{"formula": "AuMn4N2Zn", "sg": "Amm2, orthorhombic", "xc": "r²SCAN", "nearest neighbours (Mn–N) [Å]": 1.99, "nearest neighbours (Mn–Zn) [Å]": 2.72, "nearest neighbours (Mn–Au) [Å]": 2.79}
{"formula": "GaLa2Pd4Zn3", "sg": "P-4m2, tetragonal", "xc": "r²SCAN", "nearest neighbours (Pd–Zn) [Å]": 2.51, "nearest neighbours (Pd–Ga) [Å]": 2.55, "nearest neighbours (La–Zn) [Å]": 3.30}
{"formula": "BBiPd4", "sg": "C2/c, monoclinic", "xc": "r²SCAN", "nearest neighbours (Pd–B) [Å]": 2.07, "nearest neighbours (Pd–Bi) [Å]": 2.81}
{"formula": "C20H34N4O8Pd", "sg": "P-1, triclinic", "xc": "r²SCAN+rVV10", "nearest neighbours (H–C) [Å]": 1.09, "nearest neighbours (N–O) [Å]": 1.23, "nearest neighbours (C–O) [Å]": 1.26, "nearest neighbours (N–C) [Å]": 1.33, "nearest neighbours (Pd–O) [Å]": 2.01}